Simulation summary

SevenNet-0 (machine-learned potential) run on CrW3 (space group Immm) finished: volume = 15 Å³/atom